DFT results

tetragonal WSi2 (I4/mmm), -1.2% uniaxial strain along [110] / AM05 / electronic density of states near the Fermi level (within about 0.2 eV): 0.086 states/eV per atom